compound & space group & system & method & remark & result \\
\hline
monoclinic Al$_5$GaN$_5$P & Cm & O incorporated on the N sublattice (site 2 of 5), 1 in 15 & DFT-r2SCAN & - & a-axis lattice constant 11.91 Å; cell length b 3.246 Å; cell parameter along the c axis 7.756 Å; average bond length at the dopant site (4 nearest neighbors) 1.999 Å; ΔV$_{atom}$/V$_{atom}$ 0.802 % \\
Li2CrCl4 & C2/c & K substituting for Li (6-fold site), 1 in 8 & DFT-r2SCAN & not the ground state & a-axis lattice constant 10.29 Å; cell length b 10.44 Å; cell parameter along the c axis 7.592 Å; average bond length at the dopant site (6 nearest neighbors) 2.935 Å; ΔV$_{atom}$/V$_{atom}$ 6.176 % \\
monoclinic BaCaCoN$_2$ & C2/m & S incorporated on the N sublattice (5-fold site), 12.5% S & DFT-PBEsol & - & a-axis lattice constant 12.14 Å; cell length b 5.037 Å; cell parameter along the c axis 8.221 Å; average bond length at the dopant site (2 nearest neighbors) 2.191 Å; ΔV$_{atom}$/V$_{atom}$ 3.924 % \\
tetragonal CuGaPt$_2$ & P4/mmm & - & DFT-r2SCAN & - & a-axis lattice constant 3.967 Å; cell parameter along the c axis 3.557 Å; D$_{calc}$ 15.53 g/cm3; ⟨d$_{NN}$⟩ 2.664 Å; average bond length from Ga to its 12 closest atoms 2.711 Å \\
cubic CoMnRuSn & F$\bar{4}$3m & - & DFT-PBEsol & - & a-axis lattice constant 6.046 Å \\
Ra2LaMoO6 & I4/mmm & - & DFT-r2SCAN & - & a-axis lattice constant 6.147 Å; cell parameter along the c axis 8.692 Å \\
hexagonal Ag$_5$La & P6/mmm & Pt incorporated on the Ag sublattice (6-fold site), 1 in 30 & DFT-r2SCAN & - & a-axis lattice constant 5.588 Å; cell parameter along the c axis 4.694 Å; average bond length at the dopant site (6 nearest neighbors) 2.826 Å; ΔV$_{atom}$/V$_{atom}$ -0.395 % \\
monoclinic ordered InP$_{0.125}$As$_{0.875}$ & Cm & - & DFT-r2SCAN & - & a-axis lattice constant 7.448 Å; cell length b 4.301 Å; cell parameter along the c axis 28.20 Å \\